Computed values

crystal & symmetry & system & theory & remark & defect formation energy [eV] \\
\hline
orthorhombic PtFe$_{2}$ & Pnma, #62 & neutral B in an interstitial position ($\mathrm{B_{i}}$), 24-atom supercell, Fe-rich conditions & PET-OMat-S (machine-learned potential) & - & 0.30 \\
tetragonal TiTe & I4$_{1}$md, #109 & neutral C in an interstitial position ($\mathrm{C_{i}}$), 36-atom supercell, Ti-rich conditions & MS0 & doubtful: it includes the strain energy of another functional's geometry & 2.17 \\
tetragonal BiY$_{4}$Te$_{3}$ & I4/mmm, #139 & neutral Y vacancy defect (VY) (next to 1 Bi and 5 Te), 40-atom supercell, referenced to the pure elements & DFT (LDA) & doubtful: it includes the strain energy of another functional's geometry & 1.00 \\
Cd6ZnS4Se3 & R3m & neutral Se vacancy (site 3 of 3), 42-atom cell, from the pure elements & DFT-PBEsol & - & 2.47 \\
Ag3VF8 & C222 & neutral F interstitial, 36-atom cell, from the pure elements & DFT (LDA) & doubtful: it includes the strain energy of another functional's geometry & -2.19 \\
rhombohedral Ni$_{3}$Mg$_{2}$B & R-3m, #166 & neutral B self-interstitial ($\mathrm{B_{i}}$), 24-atom supercell, referenced to the pure elements & mBEEF & doubtful: it includes the strain energy of another functional's geometry & 0.73 \\
CdZn2Se3 & - & neutral Cd vacancy in a sheet, 36-atom cell, from the pure elements & DFT (r2SCAN) & doubtful & 2.67 \\
HfZr6In & P-6m2 & neutral Ne interstitial, 24-atom cell, from the pure elements & rSCAN & doubtful: it includes the strain energy of another functional's geometry & 4.11 \\
orthorhombic W$_{3}$Ta$_{2}$C$_{5}$ & Amm2, #38 & neutral Ta vacancy defect (VTa), 30-atom supercell, referenced to the pure elements & hybrid DFT (HSE06) & doubtful: it includes the strain energy of another functional's geometry & 5.91 \\
orthorhombic Mo$_{6}$Nb$_{5}$Ti & Immm, #71 & neutral Mo vacancy defect (VMo) (next to 6 Nb and 2 Ti), 24-atom supercell, referenced to the pure elements & PET-OMAD-S (machine-learned potential) & - & 2.50 \\
monoclinic Be$_{2}$CsI$_{5}$ & C2, #5 & neutral I vacancy defect (VI) (site 2 of 3), 32-atom supercell, referenced to the pure elements & DFT-PBEsol & - & 3.38 \\
triclinic CdPb$_{5}$Se$_{3}$Te$_{3}$ & P1, #1 & neutral Pb vacancy defect (VPb) (next to 5 Se and 1 Te), 24-atom supercell, referenced to the pure elements & optB86b-vdW & doubtful: it includes the strain energy of another functional's geometry & 2.05 \\
tetragonal GaTi$_{5}$Sb$_{2}$ & I4/mcm, #140 & neutral Sb vacancy defect (VSb), 32-atom supercell, referenced to the pure elements & hybrid DFT (HSE06) & doubtful: it includes the strain energy of another functional's geometry & 4.24 \\
monoclinic Cu$_{7}$Ni & P2/m, #10 & neutral Cu vacancy defect (VCu) (site 3 of 5), 32-atom supercell, Ni-rich conditions & r2SCAN+rVV10 & - & 1.58 \\
orthorhombic Bi$_{4}$Ni$_{4}$Zr$_{2}$Hf & Fmm2, #42 & neutral Bi vacancy defect (VBi) (4-fold site), 33-atom supercell, referenced to the pure elements & rVV10 & doubtful: it includes the strain energy of another functional's geometry & 3.51 \\
orthorhombic Sc$_{5}$Si$_{2}$Bi & Fmmm, #69 & neutral Si-on-Bi antisite (SiBi), 32-atom supercell, referenced to the pure elements & DFT-PBEsol & - & -0.02 \\